Computed values

Cd₃Pb₂SeTe₄ in I4mm by r2SCAN-L (remark: doubtful: it includes the strain energy of another functional's geometry) => formation energy -0.43 eV/atom
intermetallic TiAgAl₃ in P3m1 by HSE06 (remark: doubtful: it includes the strain energy of another functional's geometry) => formation energy -0.02 eV/atom
GaIn₂P₂As in Immm by PET-OMat-S (machine-learned potential) => formation energy 0.02 eV/atom
TiNi4Zn2Ge in P4/mmm by PBEsol => formation energy -0.34 eV/atom